## Mg2La4IrRh5Ga8 in Fmm2
r2SCAN meta-GGA results
avg. distance from Rh to its 5 NNs: 2.602 Å